The (100) surface of BaPdSi3 in No. 107 (4.4 Å thick film) was studied in HSE06 (remark: doubtful: it includes the strain energy of another functional's geometry), where its surface formation energy equals 0.82 J/m².
The (11-20) surface of TlCdAsBr6 in P312 (13.9 Å film) was studied in r2SCAN, where its average distance from each atom to its closest neighbor equals 2.578 angstrom, its vertical distance between the film's topmost and bottommost nuclei equals 16.07 angstrom and its closest atom–atom distance equals 2.342 angstrom.